gallium(III) nitride, Mg incorporated on the Ga sublattice, charge 0, spin 1/2, about C1 symmetry, nucleus: Ga with 4 N at 1.91 to 1.96 Å, 1.91 Å from the atom with the most spin, mean of 2 alike, the lower in isotropic coupling's size of 2 such by DD-PBE0 on HSE06 geometries (remark: may not be the lowest state of this charge; the cell is far too small for this state; the isotropic part lacks core polarization) => ⁶⁹Ga isotropic hyperfine coupling -25.5 MHz, ⁶⁹Ga anisotropic hyperfine parameter b (A∥ = a + 2b) -0.69 MHz
beta-Ga2O3 (space group C2/m), vacancy of Ga, charge -2, spin 1/2, on the Ga site with 4 O at a mean 1.84 Å, about Cs symmetry, nucleus: Ga with 4 O at 1.82 to 1.87 Å, 3.26 Å from the atom with the most spin, mean of 2 alike by DD-PBE0 on HSE06 geometries (remark: the state is in doubt; the isotropic part lacks core polarization) => ⁶⁹Ga isotropic hyperfine coupling -3.06 MHz, ⁶⁹Ga anisotropic hyperfine parameter b (A∥ = a + 2b) 0.42 MHz